Simulation summary

Q: What does SCAN0 give for AlAgGeS₄ (I4̄) (uniaxial strain ∥ [001]: +2%)?
A: The computed min. direct gap is 4.271 eV and the median optical transition energy is 7.846 eV.

Task: estimate the DFT-PBEsol result for CoCu (P-3m1) (at 5 GPa).
Answer: computed band gap 0.00 eV

Task: estimate the DFT-PBEsol result for Zn₂HgCdS₄ (Pm).
Answer: formation energy -0.59 eV atom⁻¹

Q: What does DFT-PBEsol give for Fe₄LaCaGe₄ (P4/mmm)?
A: The V/N is 16.4 Å³/atom.

Task: estimate the TM result for C18H12Cl4 (P-1) (remark: doubtful).
Answer: reciprocal of the direction-averaged inverse hole effective mass 0.795 mₑ

Q: What does SevenNet-l3i5 (machine-learned potential) give for Pt2Pd3Ni3 (Pmmm)?
A: The K_0 is 196 GPa.

Task: estimate the DFT-PBEsol result for SnHgAg₂S₃Se (Pc).
Answer: energy relative to the Cm ordering 63.18 meV atom⁻¹

Task: estimate the MACE-MPA-0 (machine-learned potential) result for YTaN2O (Pmc21).
Answer: Hill-averaged shear modulus G_H 50.15 GPa, E_VRH 132.1 GPa, Poisson's ratio ν_H in the Hill approximation 0.317, polycrystalline longitudinal sound velocity 4.866 km/s, transverse acoustic velocity v_T in polycrystalline form 2.518 km/s and Debye temperature from elastic constants 355.3 K

Q: What does DFT-r2SCAN give for SnAlAuSe₄ (C2) (I4̄-type ordering)?
A: The median optical transition energy is 4.273 eV.

Q: What does r2SCAN+D3(BJ) give for Sn₂WS₄Se₂ (P6̄m2)?
A: The formation energy is -0.33 eV atom⁻¹.

Task: estimate the DFT-PBEsol result for Al₄PtRu₃ (R3̄m) (+1.5% biaxial strain parallel to (0001)) (remark: doubtful: the average over energy may be far from the value at the Fermi level itself, and can even change the other way).
Answer: electronic density of states near the Fermi level (within about 0.2 eV) 0.415 states/eV per atom

Task: estimate the SevenNet-l3i5 (machine-learned potential) result for PdPtGeSi (Pm) (uniaxial strain ∥ [001]: -1%).
Answer: total energy per atom referenced to zero strain 0.332 meV atom⁻¹ and σ (uniaxial, tension positive) -0.668 GPa